First-principles data

With SevenNet-l3i5 (machine-learned potential), we obtain for NbWGe$_{2}$Si$_{2}$(100) in C2/m (film 8.1 angstroms in thickness) a surface energy of 1.01 J/m2. Calculations on MnCo$_{4}$Al$_{5}$(110) in P4/mmm (film 8.0 angstroms in thickness) with MACE-MPA-0 (machine-learned potential) yield a surface energy of 2.00 J/m2. With DFT (r2SCAN), we obtain for NbCu$_{2}$(11$\bar{2}$0) in P6/mmm (film 10.6 angstroms in thickness) a surface energy of 2.40 J/m2. With HISS, we obtain for the (101) surface of PdAgSn4 in P4/mmm (3.8 Å film) (remark: doubtful: it includes the strain energy of another functional's geometry) a surface energy of 0.51 J/m2. Calculations on Tl$_{2}$ZrSe$_{3}$(010) in P2$_{1}$/m (film 4.0 angstroms in thickness) with hybrid DFT (HSE06) yield a surface energy of 0.21 J/m2. With MACE-MPA-0 (machine-learned potential), we obtain for ZrPdAg(11$\bar{2}$0) in P6$_{3}$/mmc (film 9.4 angstroms in thickness) a surface energy of 1.18 J/m2. Calculations on CaGa$_{3}$Al(100) in I4mm (film 6.5 angstroms in thickness) with DFT (PBEsol) yield a surface energy of 0.81 J/m2. With hybrid DFT (HSE06), we obtain for YZnSn$_{2}$(100) in P4/nmm (film 6.5 angstroms in thickness) (remark: doubtful: it includes the strain energy of another functional's geometry) a surface energy of 1.00 J/m2. With SevenNet-l3i5 (machine-learned potential), we obtain for Fe$_{3}$N$_{2}$(001) in Pnma (film 5.5 angstroms in thickness) a surface energy of 1.33 J/m2. Calculations on scheelite-type lutetium orthovanadate(101) in I4$_{1}$/a (film 13.5 angstroms in thickness) with WC (remark: doubtful: it includes the strain energy of another functional's geometry) yield a surface energy of 1.13 J/m2. With DFT (LDA), we obtain for Ni$_{6}$In$_{2}$N(111) in Fm$\bar{3}$m (film 13.0 angstroms in thickness) (remark: doubtful: it includes the strain energy of another functional's geometry) a surface energy of 1.73 J/m2. With r²SCAN+rVV10, we obtain for ordered In$_{1.5}$Al$_{0.5}$O$_{3}$(11$\bar{2}$0) in P$\bar{6}$m2 (film 5.1 angstroms in thickness) a surface energy of 1.46 J/m2.